First-principles data

AgCoF3 in C2/m by HSE06 hybrid DFT -> theoretical band gap 2.76 eV
antiperovskite Ca3SnO in Pm-3m by GW (G₀W₀@HSE06) -> theoretical band gap 0.71 eV
tetragonal VCr3Al2 in P4mm by r2SCAN meta-GGA -> theoretical band gap 0.00 eV
tetragonal SrMgZn2Ga in I4mm by r2SCAN meta-GGA -> theoretical band gap 0.00 eV
chalcopyrite AgAlSe2 in I-42d by GW (G₀W₀@r2SCAN) -> theoretical band gap 2.60 eV [lab value: band gap = 2.55 eV (chalcopyrite)]
orthorhombic FeCoAlB2 in Amm2 by r2SCAN meta-GGA -> theoretical band gap 0.00 eV
C4H3KN2O4 in C2/c by HSE06 hybrid DFT -> theoretical band gap 4.08 eV
monoclinic Rb2CuAsO4 in P2_1/m by HSE06 hybrid DFT -> theoretical band gap 3.51 eV